{"formula": "adsorbate-free Cu (111) facet", "case": "surface Cu atom (bonded to 9 Cu, and to N of the adsorbate; 0.2 Å above the adsorbate-free surface's top heavy atom) beside intact adsorbed pyridine, adsorbed at a surface density of 1.14 × 10¹⁴ per cm²", "xc": "r2SCAN ΔSCF on r2SCAN+rVV10 geometries", "remark": "its lab check passed, but had no case like this", "Cu 2p3/2 BE (vs. EF, one-point calibration to experiment) [eV]": 932.53, "ΔBE(Cu 2p3/2) vs. the substrate peak [eV]": -0.28, "initial-state part of BE(Cu 2p3/2) − BE(substrate Cu 2p3/2) [eV]": -0.16, "final-state (screening) contribution to the Cu 2p3/2 binding energy shift from the substrate line [eV]": -0.12}